DFT results

Within DFT-HSE06, ScInGa2O6 (R3) is found to have a calculated band-gap energy of 4.51 eV.